DFT results

Q: What does hybrid DFT (HSE06) give for a vacancy on the oxygen sublattice in cubic Y2O3 (charge -1, spin 1/2, about C1 symmetry, nucleus: Y with 6 O at 2.24 to 2.38 Å, 3.9 Å from the atom with the most spin) (remark: hardly checked against measurements for such a metal; the orbital term is left out, and may be large; the isotropic part lacks core polarization)?
A: The ⁸⁹Y isotropic hyperfine coupling constant is -10.7 MHz and the anisotropic ⁸⁹Y hyperfine parameter b (A∥ = a + 2b) is -1.75 MHz.